Calculated properties

With HLE17, we obtain for the (010) surface of Ga2Al3As3Sb2 [Imm2] (8.3 Å film) a conduction band minimum below the vacuum level of 4.6 eV.
With r²SCAN, we obtain for Cs2As3 [Fmmm, no. 69] a computed maximum bandgap in the neighbourhood of the Fermi energy of 0.712 eV and a computed highest occupied to lowest unoccupied eigenvalue gap of 0.712 eV.
Calculations on the (110) Mg5ZnO6 surface [P-4m2, no. 115] (film thickness 7.9 Å) with HSEsol yield a computed band gap Eg of 3.4 eV.
With PBEsol, we obtain for Mn3Ru2CoAs3 [Amm2, no. 38] a formation energy from the elements of -0.2 eV atom⁻¹.
With TM, we obtain for the Ru_i (q = 0) defect in SrRuCoO6 [P312, no. 149] (27-atom cell, μi = μi(pure element)) (remark: doubtful: it includes the strain energy of another functional's geometry) a defect formation enthalpy ΔHf of -1.3 eV.
With HSE06, we obtain for the Cd_Al defect (site 2 of 2) in NbPt12Al3 [P4/mmm, no. 123] (1 of 6 replaced) a substitutional energy of 2.1 eV.
With r²SCAN, we obtain for the O_B defect in CrB4 [Immm, no. 71] (1 of 24 replaced) a lattice parameter a of 2.881 angstrom, a length of lattice vector b of 4.816 angstrom, a unit-cell parameter c of 5.427 angstrom, an average nearest-neighbor distance at the 4-coordinate dopant site of 1.944 angstrom and a per-atom volume change ΔV/V0 of 2.261 %.
With HSE06, we obtain for the (010) Fe4Co4PtNi surface [Amm2, no. 38] (film thickness 3.6 Å) a total magnetic moment per atom of 2.2 μ_B/atom.
With PBEsol, we obtain for a (100)-oriented film of V5GaAl2 (t_film ≈ 9 Å, surface ∥ parent {110}_tet, Mg replacing the outermost Al) a vacuum work function of 4.2 eV.
Calculations on the (001) VGe surface [P2_13, no. 198] (film thickness 9.6 Å) with r²SCAN yield a vacuum work function of 4.2 eV.
With r2SCAN+D3(BJ), we obtain for the Ta_W defect (next to 6 Se) in W3MoS2Se6 [Cm, no. 8] (1 of 6 replaced) a lattice parameter a of 6.564 angstrom, a length of lattice vector b of 25.71 angstrom, a unit-cell parameter c of 3.285 angstrom, an average nearest-neighbor distance at the 6-coordinate dopant site of 2.547 angstrom and a per-atom volume change ΔV/V0 of 0.515 %.
Calculations on the Cu_Rh (q = 0) defect in YRh3Cu2 [P6/mmm, no. 191] (36-atom cell, μi = μi(pure element)) with r2SCAN+rVV10 (remark: doubtful: it includes the strain energy of another functional's geometry) yield a defect formation enthalpy ΔHf of -0.1 eV.